| formula | symmetry | functional | conduction-band effective mass [m₀] |
|---|---|---|---|
| CaMgSe<sub>2</sub> | C2/m, no. 12 | TASK | 0.61 |